{"formula": "diamond cubic Si", "sg": "Fd-3m", "case": "Mg_Si defect, defect charge of -2", "xc": "r2SCAN", "off-centre shift of magnesium relative to the lattice site [Å]": 0.00}